When Ba2La2Co4O11 (P2/m, no. 10) is calculated with r²SCAN+U, the 44 component of the elastic stiffness tensor in Voigt notation is 91.0 GPa, the 55 component of the elastic stiffness tensor in Voigt notation is 67.0 GPa, the 66 component of the elastic stiffness tensor in Voigt notation is 73.8 GPa, the 15 component of the elastic stiffness tensor in Voigt notation is -0.9 GPa, the 25 component of the elastic stiffness tensor in Voigt notation is -0.2 GPa and the 35 component of the elastic stiffness tensor in Voigt notation is -0.5 GPa.

When MgMo2O4 (Cm, no. 8) is calculated with r²SCAN+U, the energy above hull (E_hull) is 68 meV atom⁻¹ and the density is 5.70 g cm⁻³.

We ran r2SCAN meta-GGA on CsTi5Se8 (C2/m, no. 12) and found that its average atomic basin volume of cesium from Bader analysis is 32.9 Å³, its average atomic basin volume of titanium from Bader analysis is 10.4 Å³ and its average atomic basin volume of selenium from Bader analysis is 29.0 Å³.

When Sc3SeI4Br3 (P3m1, no. 156) is calculated with r²SCAN+rVV10, the energy above hull (E_hull) is 28 meV atom⁻¹, the cohesive energy per atom is 4.01 eV atom⁻¹, the density is 4.41 g cm⁻³ and the energy of formation including the spin-orbit interaction is -1.668 eV atom⁻¹.

We ran r2SCAN meta-GGA on NbAu2Zn3 (P4/mmm, no. 123) (remark: metallic, and in good metals electrons carry most of the heat) and found that its bulk-to-shear modulus ratio is 4.17, its speed of longitudinal sound waves is 3.96 km/s, its shear sound velocity is 1.69 km/s, its average sound velocity is 1.91 km/s, its θ_D is 226 K and its minimum lattice thermal conductivity is 0.65 W/mK.

We ran r2SCAN meta-GGA on Hf3Ru2 (P4/mmm, no. 123) and found that its interband contribution to ε_2 at 3 eV is 16 and its interband contribution to ε_2 at 5 eV is 13.

When MgGaAl14 (Amm2, no. 38) is calculated with r2SCAN meta-GGA, the 11 component of the elastic stiffness tensor in Voigt notation is 128 GPa, the 12 component of the elastic stiffness tensor in Voigt notation is 55.1 GPa, the 13 component of the elastic stiffness tensor in Voigt notation is 57.0 GPa, the 22 component of the elastic stiffness tensor in Voigt notation is 139 GPa, the 23 component of the elastic stiffness tensor in Voigt notation is 59.8 GPa and the 33 component of the elastic stiffness tensor in Voigt notation is 131 GPa.

We ran r²SCAN+rVV10 on Cs3GeSe3 (C2/c) and found that its hole effective mass along [100] is 1.2 m0, its m_h* along b is 2.2 m0 and its hole effective mass perpendicular to the ab plane is 3.2 m0.

When Ir2Te2BrCl (Pmm2, no. 25) is calculated with r²SCAN+rVV10, the interband contribution to ε_2 at 0.5 eV is 71, the interband contribution to ε_2 at 0.75 eV is 32, the interband contribution to ε_2 at 1 eV is 15, the interband contribution to ε_2 at 1.25 eV is 5.7, the interband contribution to ε_2 at 1.5 eV is 4.1 and the interband contribution to ε_2 at 2 eV is 3.7.

We ran r2SCAN meta-GGA on Hf5Ge3B (P63/mcm, no. 193) and found that its hafnium 5d occupation number per atom is 3.1, its band center ε_5d − E_F of occupied Hf states is -2.39 eV, its germanium 4s occupation number per atom is 1.3, its band center ε_4s − E_F of occupied Ge states is -9.13 eV, its germanium 4p occupation number per atom is 3.0 and its band center ε_4p − E_F of occupied Ge states is -3.08 eV.

When CaCo2Zn9 (I41/amd, no. 141) is calculated with r2SCAN meta-GGA, the formation energy from the elements is -0.13 eV atom⁻¹.

We ran GW (G₀W₀@HSE06) on CsMn(CN)3 (Fm-3m, no. 225) and found that its calculated minimum direct band gap is 1.67 eV, its calculated E_g (with SOC) is 1.32 eV, its energy separation between the spin-up and spin-down valence band maxima is 0.64 eV, its energy separation between the spin-up and spin-down conduction band minima is 1.21 eV, its quasi-particle pole strength at the valence band top is 0.71 and its Z_CBM is 0.71.